Calculated properties

* ZrO2(-111) (monoclinic, hydroxylated, bridging OH at 4.5 nm⁻²), surface Zr atom (bonded to 6 O; 1.4 Å below the adsorbate-free surface's top heavy atom) beside intact adsorbed EtCOOH, coverage 0.75 per nm²: HSE06 ΔSCF on r2SCAN+rVV10 geometries (remark: its lab check passed, but had no case like this; at best metastable, as a reacted form is lower; a bond of the surface opens; less sure for a transition metal in a compound) ΔE_B(Zr 3d5/2) relative to the substrate line 0.33 eV
* bare W(110) slab, Zr atom (bonded to 4 Cl, and to 4 W of the surface) of intact adsorbed ZrCl4, coverage 0.88 per nm²: r2SCAN ΔSCF on r2SCAN+rVV10 geometries (remark: not checked against measurements; partly dissociated, with a bond stretched by over 18%; less sure for a transition metal in a compound) E_B(Zr 3d5/2) + Φ(adsorbate-free surface) − E_B(Zr 3d5/2 of Zr bonded to 4 Cl in gas-phase ZrCl4) -4.77 eV, zirconium 3d5/2 chemical shift (initial-state part, relative to zirconium bonded to 4 Cl in ZrCl4 vapour, after adding the work function of the surface without adsorbates) -1.32 eV, final-state (FS) term of the Zr 3d5/2 CLS (ref. Zr bound to 4 Cl in ZrCl4 gas, adsorbate-free surface WF added) -3.45 eV
* hydroxylated monoclinic HfO2(-111), with 2.3 terminal OH, 2.3 bridging OH and 2.3 H2O per nm², Zr atom (in C6H18N3Zr; bonded to 3 N, and to 2 O of the surface) of the adsorbed product of the step O-H* + Zr(NMe2)4 → O-Zr(NMe2)3* + HNMe2, coverage 0.76 per nm²: PBEsol ΔSCF on r2SCAN+rVV10 geometries (remark: not checked against measurements; the product may have lower forms; less sure for a transition metal in a compound) Zr 3d5/2 core-level shift vs. Zr bonded to 4 N in gas-phase Zr(NMe2)4 0.65 eV
* hydroxylated (0001) surface of α-Al2O3 with a bridging OH density of 15.3 nm⁻², Zr atom (in a molecule with no bond to the surface; bonded to 3 N and 5 C) of intact adsorbed ZrCp(NMe2)3, coverage 0.73 per nm²: r2SCAN ΔSCF on r2SCAN+rVV10 geometries (remark: not checked against measurements; less sure for a transition metal in a compound) Zr 3d5/2 chemical shift relative to Zr bonded to 3 N and 5 C in gaseous cyclopentadienyltris(dimethylamido)zirconium -0.86 eV, initial-state part of the Zr 3d5/2 shift (relative to Zr bonded to 3 N and 5 C in gaseous ZrCp(NMe2)3) -0.17 eV, final-state (screening) part of the Zr 3d5/2 shift (relative to Zr bonded to 3 N and 5 C in gaseous ZrCp(NMe2)3) -0.69 eV
* Si0.5Ge0.5(100)-2×1 with 1 ML of H (one on every dimer atom), Zr atom (in Cl3Zr; bonded to 3 Cl, and to Si of the surface) of the adsorbed product of the step Si-H* + ZrCl4 → Si-ZrCl3* + HCl, coverage 0.82 per nm²: PBEsol ΔSCF on r2SCAN+rVV10 geometries (remark: not checked against measurements; one random arrangement of the alloy; the product may have lower forms; less sure, as electrons probably drifted into a level that the hole pulls down; less sure for a transition metal in a compound) Zr 3d5/2 CLS relative to Zr coordinated to 4 Cl in an isolated ZrCl4 molecule -3.10 eV
* amorphous SiO2 with 4.1 OH groups/nm², Zr atom (in C5H5Zr; bonded to 5 C, and to 3 O of the surface) of the adsorbed product of the step O-H* + (O)2Zr(C5H5)(NMe2)* → (O)3Zr(C5H5)* + HNMe2 (earlier: ZrCp(NMe2)3 binds at O-H and loses NMe2 as HNMe2, then the grafted group loses NMe2 as HNMe2 to another O-H), coverage 0.69 per nm²: r2SCAN ΔSCF on r2SCAN+rVV10 geometries (remark: not checked against measurements; one small patch, and a learned potential made the glass; the surface is metastable, as it has a lower form; the product may have lower forms; less sure for a transition metal in a compound) Zr 3d5/2 chemical shift relative to Zr bonded to 3 N and 5 C in gaseous cyclopentadienyltris(dimethylamido)zirconium 2.43 eV, initial-state part of the Zr 3d5/2 shift (relative to Zr bonded to 3 N and 5 C in gaseous ZrCp(NMe2)3) 2.57 eV, final-state (screening) part of the Zr 3d5/2 shift (relative to Zr bonded to 3 N and 5 C in gaseous ZrCp(NMe2)3) -0.14 eV
* bare β-Si3N4(0001), Zr atom (bonded to 3 N and C, and to 3 N of the surface) of intact adsorbed ZrCp(NMe2)3, coverage 0.67 per nm²: r2SCAN ΔSCF on r2SCAN+rVV10 geometries (remark: not checked against measurements; the surface is metastable, as it has a lower form; partly dissociated, with a bond stretched by over 18%; less sure, as electrons probably drifted into a level that the hole pulls down; less sure for a transition metal in a compound) Zr 3d5/2 chemical shift relative to Zr bonded to 3 N and 5 C in gaseous cyclopentadienyltris(dimethylamido)zirconium 1.70 eV, final-state (screening) part of the Zr 3d5/2 shift (relative to Zr bonded to 3 N and 5 C in gaseous ZrCp(NMe2)3) -1.35 eV
* clean CoSi2(111) surface with Si–Co–Si trilayer termination, Zr atom (bonded to 3 N and C, and to 3 Co of the surface) of intact adsorbed ZrCp(NMe2)3, coverage 0.91 per nm²: RPBE ΔSCF on r2SCAN+rVV10 geometries (remark: not checked against measurements; partly dissociated, with a bond stretched by over 18%; less sure for a transition metal in a compound) core-level Zr 3d5/2 binding-energy shift (relative to Zr bonded to 3 N and 5 C in gaseous ZrCp(NMe2)3, after adding the adsorbate-free surface's work function) 0.21 eV